[r2SCAN] Ru substituting for Al at the (101)[010] symmetric tilt grain boundary in θ-CuAl2, substituting on the most open Al site, one solute atom per 0.92 nm² (remark: not checked against measurements; a lower structure of the clean boundary exists): segregation energy from substitutional solution in the CuAl2 bulk (negative when the solute is bound) = 0.00 eV
[RPBE+D4] S substituting for Al at the coincidence interface of Al-terminated θ-CuAl2(001) with two sheets of graphene, solute density one per 1.08 nm², 3:20 coincidence cell, 15° rotation, graphene strained by 3.5% and -0.4% (remark: not checked against measurements; an idealized interface, with no sites tried inside the graphene; the solute relaxes over 1 Å off that site): lowest segregation energy, referenced to a substitutional site in bulk CuAl2 (negative values favour segregation) = -1.29 eV
[PBEsol] Cu substituting for Al at the coincidence interface of Al-terminated θ-CuAl2(001) with O-terminated α-quartz SiO2(0001), 1 antisite/1.08 nm², 3:5 surface-cell match, twist angle 15°, strain in SiO2 of 3.5% and -0.4% (remark: not checked against measurements; an idealized interface, with no sites tried inside the SiO2; the partner has distorted; a lower structure may exist): lowest segregation energy, referenced to a substitutional site in bulk CuAl2 (negative values favour segregation) = -0.39 eV